First-principles data

When the band of the symmetric C-H stretch of CH3 bonded to O (one mode per cell) at the reacting site after the step O-H* + SiMe3(OMe) → O-SiMe2(OMe)* + CH4 on α-cristobalite SiO2(101) with a single-silanol density of 4.9 nm⁻² (1.6 nm² supercell) is calculated with r²SCAN+rVV10 (remark: the product may have lower forms), the mean internuclear distance r of the bonds taking part in the stretch is 1.093 Å and the Cartesian harmonic force constant k coupling the two atoms along their bond is 29.9 eV/Å². We ran DFT-PBEsol on the band of the symmetric B-H stretch of BH2 bonded to Si and Sn (one mode per cell) at the reacting site after the step BH3(g) → BH2* + H* (at the two atoms of one dimer (bare Si and bare Sn)) on clean Si(001)-2×1 (2.4 nm² cell) (remark: the product may have lower forms) and found that its mean internuclear distance r of the bonds taking part in the stretch is 1.212 Å.